Simulation summary

Calculations on intermetallic TaMoW₃ (No. 107) with SevenNet-l3i5 (machine-learned potential) yield a volume per atom of 16.4 A^3/atom.